Simulation summary

## Nb5Cu4Si4(110) (space group I4/m), top layer Cu, then NbCuSi
DFT (r2SCAN) results
average surface stress (f_xx + f_yy)/2 (positive in tension): -0.2 N/m

## DyNi2Ge2(101) (space group I4/mmm), top layer half a layer of Dy, then Ni
DFT (r2SCAN) results
average surface stress (f_xx + f_yy)/2 (positive in tension): 0.8 N/m